Calculated properties

[r²SCAN] Li2ZnSnSe4 (Pc, no. 7): ΔH_f = -0.95 eV/atom